Compound  Symmetry  Functional  Result
monoclinic MnFe3N4  Pc  MACE-MPA-0 (machine-learned potential)  G_Hill 14.76 GPa; VRH Young's modulus 41.74 GPa; highest zone-center phonon frequency of the computed cell 425.6 cm^-1; relative energy E_rel (reference: I-42m ordering) -5.761 meV per atom; Poisson's ratio (Hill) 0.414; polycrystalline P-wave velocity 4.070 km/s
monoclinic InSbS  C2/m  MACE-MPA-0+D3(BJ) (machine-learned potential)  G_Hill 10.48 GPa; VRH Young's modulus 27.20 GPa; Poisson's ratio (Hill) 0.297